DFT results

When CHCHCHC* → CCHCHC* + H* on Ru(101̄1) is calculated with optB88-vdW//rev-vdW-DF2 (remark: not checked against measurements), the ΔE of reaction with adsorbates at infinite separation is -0.38 eV. We ran LDA on r²SCAN+rVV10 geometries on a (0001) slab in vacuum with 6 cation layers cleaved from bulk wurtzite ZnO (space group P6_3mc) (2×2 slab, F⁻ on the positive side and H⁺ on the negative side, each at a coverage of 2 per 36 Å²) (remark: not checked against measurements; rough, as the bare film leaves this phase) and found that its formation energy per pair of surface charges from the clean film and HF (negative when energetically favoured) is -2.477 eV. When C at an interstitial site in zincblende SiGe (#216) (chemically ordered alloy, most stable configuration at every charge state) is calculated with r2SCAN (remark: not checked against measurements), the algebraically smallest eigenvalue of Pij, the elastic dipole tensor, in the 0 charge state (positive if the crystal expands) is -5.0 eV, the intermediate principal elastic dipole component, charge 0 (sign convention: positive = expansive) is 5.0 eV and the P1 in the 0 charge state (elastic dipole principal values ordered P1 ≥ P2 ≥ P3, positive for dilatation of the crystal) is 15.2 eV. We ran HSE06 ΔSCF on r²SCAN+rVV10 geometries on a surface N atom (bonded to H and Si, and to Si of the adsorbate; donating an H bond to N; level with the adsorbate-free surface's top heavy atom) beside the adsorbed product of the step N-H* + SiMe3(NMe2) → N-SiMe3* + HNMe2 on Si(100)-(2×1) with every dimer capped by one NH₂ and one H, the NH₂ groups aligned on one side of the row (adsorbate coverage of 0.85 per nm²) (remark: its lab check passed, but had no case like this; the product may have lower forms) and found that its EB(N 1s) (adsorbate-free surface E_vac = 0, calibrated to one experimental line) is 401.48 eV. When the reaction Ta((CH3)3CN)(NH3)* → Ta((CH3)3CN)* + NH3* on N-terminated ε-TaN(10-11) is calculated with harmonic transition-state theory on RPBE//rev-vdW-DF2 (remark: the barrier may be too low, as DFT didn't follow the whole path), the log10 of the forward rate constant in s⁻¹ at 200 °C is 8.5, the log10 of the forward rate constant in s⁻¹ at 300 °C is 9.3, the log10 of the forward rate constant in s⁻¹ at 400 °C is 9.8 and the common logarithm of the rate constant of the back reaction in s⁻¹ per site, at 300 °C and unit coverages is 7.8. When aniline adsorbed on α-cristobalite SiO2(101) with 2.4 OSiMe3 and 2.4 OH per nm² (0.61 intact molecules per nm²) is calculated with CCSD(T)-corrected RPA+rSE//r²SCAN+rVV10 (remark: not checked against measurements; distant slab atoms move, so it may depend on the cell's size; one of several forms of this termination), the binding energy to the surface (negative if bound) is -0.81 eV. We ran r²SCAN + defect scattering theory on a Ca monovacancy in cubic Al₂Ca intermetallic (#227) (remark: not checked against measurements) and found that its specific residual resistivity (dilute limit) is 4.99 μΩ cm per at.%. We ran HISS on Ir substituting for Hf in baddeleyite-type hafnia (net magnetization 1 μB (q = -2), 0 μB (q = -3)) (remark: one charge is never the lowest (negative U)) and found that its offset ΔQ of the potential energy curve minima for charge states -2 and -3 is 3.50 amu^½ Å and its largest atomic displacement between the -2 and -3 charge states is 0.19 angstrom. We ran LAK on r²SCAN geometries on an O atom (bonded to 2 In and 2 Ga; 3.12 Å from the defect) at an O vacancy holding one H (charge -1; as H on metal; the missing O was bonded to 2 In, 1 Ga and 1 Zn; nearest metals In at 2.1 Å, Ga at 2.1 Å, Zn at 2.2 Å, In at 2.3 Å and Zn at 3.3 Å) in amorphous-phase InGaZnO₄ (remark: such values missed their lab check; a learned potential made the glass; it may ionize in a larger cell; metals trap two of the electrons, and in HSE06 such forms are almost never as stable as charge +1) and found that its ¹⁷O quadrupolar coupling constant C_Q is -2.80 MHz. We ran ωB97M-V/SMD//B3LYP-D4 on the second transition state in the aqueous cleavage of the Si-Si bond of Si(SiH3)(OH)F-SiH3 (a cluster model of silicon) by F⁻ (3 further explicit waters, etchant at 1 mol/L, associative path; at this point: Si-Si breaks) and found that its Wiberg bond index of the Si–Si bond to the leaving group is 0.21, its intrinsic atomic orbital partial charge on the central silicon atom is 1.55 e and its IAO charge on the leaving Si is -0.25 e. We ran r2SCAN on rock-salt SnP (Fm-3m) (remark: not checked against measurements) and found that its ρλ at constant λ is 9.18 ×10⁻¹⁶ Ω m². When a Zn atom (bonded to 4 O; 3.39 Å from the defect) at an O vacancy (charge +2; the missing O was bonded to 2 In and 1 Zn; nearest metals In at 2.3 Å, Zn at 2.3 Å, In at 2.7 Å, Zn at 2.8 Å and Zn at 2.9 Å) in indium zinc oxide (amorphous, 1 In per 3 Zn) is calculated with r2SCAN (remark: not checked against measurements; a learned potential made the glass; without the cell's charged background, about 0.2 eV higher per unit of positive charge; with the core hole its sign may differ), the initial-state zinc 1s core-electron binding energy minus its mean value in the film without defects is 0.29 eV and the initial-state contribution to the Zn 1s binding energy shift, referenced to the same atom with no defect present is 0.10 eV. When the gas-phase reaction MoOF4 + Si(NH2)4 → MoO(NH2)F3 + SiF(NH2)3 (second reactant: a molecular model of an amino group; surface modeled: silicon nitride) is calculated with ωB97X-D3(BJ), the singlet TS entropy relative to isolated reactants (T = 298 K, p = 1 bar) is -170.1 J/(mol K) and the zero-point energy correction to the activation enthalpy from separated reactants (singlet pathway) is 5.5 kJ mol⁻¹. When Cs single atom on pristine 1T-phase HfSe₂ monolayer, free-standing is calculated with HSE06+rVV10 on r²SCAN+rVV10 geometries (remark: the same calculation in r2SCAN+rVV10 missed its lab check), the maximum binding energy over all sites, relative to the free atom (positive = bound) is 2.80 eV. We ran transition-state theory on r²SCAN+rVV10 on the reaction BH2* → BH* + H* (decomposition of an adsorbed fragment; the group's H moves to a surface Si atom that is three or more bonds from its site, and its B atom bonds to a surface Si atom that is bonded to its site) at the two atoms of one dimer (Si-BH2 and Si-H) on otherwise clean Si(001)-2×1 with one C atom in the nearest like top site not bonded to the site (cell cross-section 2.36 nm² parallel to the surface) (remark: this method missed its lab check on barriers; the reference surface relaxed to a lower form; the surface rearranged as it relaxed) and found that its lg(k/s⁻¹) at 400 °C is 4.9, its lg(k/s⁻¹) at 600 °C is 6.8, its lg(k/s⁻¹) at 800 °C is 7.9 and its lg(k/s⁻¹) at 1000 °C is 8.8. When gaseous CoHCl(CO)3 is calculated with ωB97M-V//ωB97X-D3(BJ), the spin multiplicity of the ground state is 2.